First-principles data

When a pair made of tantalum at the hafnium position and calcium at the hafnium position in baddeleyite-type HfO₂ (charge -2, spin 1/2, about C1 symmetry, nucleus: O with 1 Hf at 1.98 Å, 1 Ta at 1.99 Å and 1 Ca at 2.33 Å, 1.99 Å from the atom with the most spin) is calculated with DFT-HSE06, the ¹⁷O Fermi contact term is 5.54 MHz, the ¹⁷O dipolar hyperfine coupling T (A∥ = a_iso + 2T) is -3.75 MHz, the ∫(ρ↑ − ρ↓) dV over the atom's Voronoi cell is 0.041 electrons, the site-projected net spin of s character (PAW sphere) is -0.001 electrons and the PAW-sphere p spin population of the atom is 0.002 electrons.